Computed values

Formula, Symmetry, Functional, Result
Bi3ScMo2O12, #15, "HSE06 with spin-orbit coupling where it matters, at 300 K", electron density-of-states effective mass (HSE06) 7.06 mₑ
ZnGa2TeS3, #10, r²SCAN+rVV10, enthalpy of formation -0.67 eV atom⁻¹